Computed values

lithium bromide in No. 216 was studied in r²SCAN+rVV10, where its shear modulus equals 7 GPa and its Young's modulus (Y) equals 19 GPa. In the lab, LiBr (NaCl structure, Fm-3m) shows a shear modulus of 15.02 GPa (polycrystal, 298 K, Voigt-Reuss-Hill average of single-crystal constants, from single-crystal elastic constants) and a Young's modulus of 37.67 GPa (polycrystal, 298 K, Voigt-Reuss-Hill average of single-crystal constants, from single-crystal elastic constants). LiCu2NbS4 in No. 82 was studied in r²SCAN, where its shear modulus equals 14 GPa and its Young's modulus (Y) equals 36 GPa. ZnBe2Si3N6 in C2 was studied in r²SCAN, where its shear modulus equals 161 GPa and its Young's modulus (Y) equals 391 GPa. AlTiN2 in No. 166 was studied in r²SCAN, where its shear modulus equals 208.6 GPa and its Young's modulus (Y) equals 502 GPa. Experimentally, Ti0.5Al0.5N (alloy) has a Young's modulus of 450 GPa (film, sputtered coating, approximate value, residual stress -1.5 GPa). Cr4Ti5Si3O20 in P1 was studied in r²SCAN+U, where its shear modulus equals 87 GPa and its Young's modulus (Y) equals 220 GPa. Within r²SCAN+U+rVV10, iron(III) oxide bromide in No. 29 is found to have a shear modulus of 11 GPa and a Young's modulus (Y) of 28 GPa. Sr3Ti2ReO9 in No. 164 was studied in r²SCAN+U, where its shear modulus equals 110 GPa and its Young's modulus (Y) equals 276 GPa. Within r²SCAN, Ti13Mn5Cu6O4 in No. 8 is found to have a shear modulus of 92 GPa and a Young's modulus (Y) of 227 GPa. MnCoSn in No. 63 was studied in r²SCAN, where its shear modulus equals 58 GPa and its Young's modulus (Y) equals 146 GPa. FeRuIr in P3m1 was studied in r²SCAN, where its shear modulus equals 148 GPa and its Young's modulus (Y) equals 376 GPa. Within r²SCAN, SrPtH3 in No. 221 is found to have a shear modulus of 42 GPa and a Young's modulus (Y) of 110 GPa. Within r²SCAN, cryolite-type Na3CuF6 in P21/c is found to have a shear modulus of 28 GPa and a Young's modulus (Y) of 71 GPa. Within r²SCAN+rVV10, BaGe(BO3)2 in No. 167 is found to have a shear modulus of 52 GPa and a Young's modulus (Y) of 138 GPa. Within r²SCAN+rVV10, Cu2MgGeSe4 in No. 7 is found to have a shear modulus of 24 GPa and a Young's modulus (Y) of 65 GPa. Within r²SCAN+U, HTB-ferric fluoride is found to have a shear modulus of 38 GPa and a Young's modulus (Y) of 80 GPa. Ba5SrAuScHf2Ti2O18 in Imm2 was studied in r²SCAN, where its shear modulus equals 100 GPa and its Young's modulus (Y) equals 250 GPa. Within r²SCAN, MoFeGe in No. 62 is found to have a shear modulus of 61 GPa and a Young's modulus (Y) of 164 GPa. Within r²SCAN, Nb2MnFe3 in P63/mmc is found to have a shear modulus of 91 GPa and a Young's modulus (Y) of 230 GPa. Within r²SCAN, Si3B10C in No. 8 is found to have a shear modulus of 165 GPa and a Young's modulus (Y) of 381 GPa. Within r²SCAN, thorium(IV) carbide in No. 12 is found to have a shear modulus of 64 GPa and a Young's modulus (Y) of 158 GPa. zirconium(III) nitride in No. 194 was studied in r²SCAN, where its shear modulus equals 152.2 GPa and its Young's modulus (Y) equals 382 GPa. Measurements on ZrN (cubic rocksalt, Fm-3m) find a shear modulus of 157 GPa. Measurements on ZrN (fcc, Fm-3m) find a Young's modulus of 510 GPa. Within r²SCAN, Fe3Pd3Pt2 in No. 21 is found to have a shear modulus of 79 GPa and a Young's modulus (Y) of 211 GPa. Within r²SCAN+U+rVV10, Mn3Si4O12 in No. 2 is found to have a shear modulus of 38 GPa and a Young's modulus (Y) of 97 GPa. LiAg6Ni4O12 in No. 10 was studied in r²SCAN, where its shear modulus equals 38 GPa and its Young's modulus (Y) equals 104 GPa.